Crystal; Space group; System; Theory; Remark; Result
rhombohedral antimony; R-3m; -1.5% (0001) biaxial strain; SCAN; doubtful; average DOS within approximately ±0.2 eV of the Fermi level 0.107 states/eV per atom
ReMoO₆; P4mm; -; GGA-PBE; -; average DOS within approximately ±0.2 eV of the Fermi level 0.168 states/eV per atom
TaMoP₂Cl₂; P-6m2; P = 4 GPa; vdW-DF; -; average DOS within approximately ±0.2 eV of the Fermi level 0.697 states/eV per atom
Zn5Ga; P-6m2; -4.5% uniaxial strain along [1-100]; r²SCAN; doubtful: the k-mesh, or the interpolation on it, may be too coarse; average DOS within approximately ±0.2 eV of the Fermi level 0.232 states/eV per atom
WNiAl₃; I4mm; P = 5 GPa; GGA-PBE; -; average DOS within approximately ±0.2 eV of the Fermi level 0.622 states/eV per atom
RuCo₃GeSi₃; R3; P = 7.5 GPa; GGA-PBEsol; -; "average DOS within approximately ±0.2 eV of the Fermi level 0.604 states/eV per atom; spin polarisation near the Fermi level -37.34 %; highest spin moment of any atom 0.252 μB"
ScTi₆V; P-6m2; -; LDA; -; average DOS within approximately ±0.2 eV of the Fermi level 1.125 states/eV per atom
Sr₂In₂AlPb; P3m1; -; r²SCAN; -; average DOS within approximately ±0.2 eV of the Fermi level 0.501 states/eV per atom